Calculated properties

When InVO4 (Cmmm) is calculated with PBE, the formation energy is -1.85 eV/atom.
We ran LDA on Ge5C (P2/m, No. 10) (remark: doubtful: it includes the strain energy of another functional's geometry) and found that its formation energy is 0.41 eV/atom.
We ran PBE on indium monosulfide (I4/mcm, No. 140) and found that its formation energy is -0.48 eV/atom. In the lab, InS (Pnnm) shows a formation enthalpy of -138.1 kJ/mol, or -0.7157 eV/atom (298.15 K).
When SnBiSbSe4 (R3m, No. 160) is calculated with PBEsol, the formation energy is -0.15 eV/atom.
When MoWS3Te (P3m1) is calculated with LDA (remark: doubtful: it includes the strain energy of another functional's geometry), the formation energy is -0.77 eV/atom.
We ran MACE-MPA-0 (machine-learned potential) on InSnO3Br (Pmmm) and found that its formation energy is -1.17 eV/atom.
We ran optB88-vdW on WReS2Te2 (P3m1) and found that its formation energy is -0.30 eV/atom.
When Cu2AuSn (Fm-3m) is calculated with optB86b-vdW (remark: doubtful: it includes the strain energy of another functional's geometry), the formation energy is 0.00 eV/atom.
We ran TPSS on Hf4CN3 (Cmmm, No. 65) (remark: doubtful: it includes the strain energy of another functional's geometry) and found that its formation energy is -1.71 eV/atom.
When GaAlO3 (R3) is calculated with PBEsol (remark: doubtful: it includes the strain energy of another functional's geometry), the formation energy is -2.47 eV/atom.
When Sc2GaN3 (P-3m1, No. 164) is calculated with PBEsol, the formation energy is -1.41 eV/atom.
When Ni2SbBr (P-6m2, No. 187) is calculated with PBE, the formation energy is -0.02 eV/atom.
We ran PET-OMat-S (machine-learned potential) on Y2Sc4AlN7 (R3m, No. 160) and found that its formation energy is -1.73 eV/atom.
We ran optB88-vdW on LaSc2In2N5 (R3m, No. 160) (remark: doubtful: it includes the strain energy of another functional's geometry) and found that its formation energy is -1.03 eV/atom.
When GaAl3O6 (R-3, No. 148) (R-3 ordered phase, 12% dissimilar pairs) is calculated with WC (remark: doubtful: it includes the strain energy of another functional's geometry), the formation energy is -2.84 eV/atom.
When TaSiC2 (P3m1, No. 156) is calculated with PBE (remark: doubtful: it includes the strain energy of another functional's geometry), the formation energy is 0.00 eV/atom.
We ran PBE on titanium monophosphide (Fm-3m, No. 225) and found that its formation energy is -1.12 eV/atom. Experiment gives TiP (hexagonal, P63/mmc) a formation enthalpy of -283 kJ/mol (298 K).
We ran PBE on Ga4Te3S (Cmmm, No. 65) and found that its formation energy is -0.27 eV/atom.
When Sn3GeTe4 (Pm-3m, No. 221) is calculated with SevenNet-0 (machine-learned potential), the formation energy is -0.26 eV/atom.
When hexagonal nickel(II) selenide (P6_3/mmc, No. 194) is calculated with rev-vdW-DF2, the formation energy is -0.27 eV/atom. Experimentally, NiSe (phase not stated) has a formation enthalpy of -0.38811 eV/atom.
When Mn2ZrO4 (P4_322, No. 95) is calculated with PBE+U, the formation energy is -2.80 eV/atom.
When Ga4TeSeS2 (P3m1, No. 156) is calculated with rSCAN (remark: doubtful: it includes the strain energy of another functional's geometry), the formation energy is -0.62 eV/atom.
We ran PET-OMat-S (machine-learned potential) on Zr2VC (P63/mmc) and found that its formation energy is -0.22 eV/atom.
We ran PBEsol on cubic rubidium hexafluoromanganate(IV) and found that its formation energy is -2.72 eV/atom.